* TiVMoGa₄ in I-4m2: DFT-LDA (remark: doubtful: it includes the strain energy of another functional's geometry) ΔEf -0.30 eV/atom
* Zr6O2N in P-31m: DFT (r2SCAN) ΔEf -1.74 eV/atom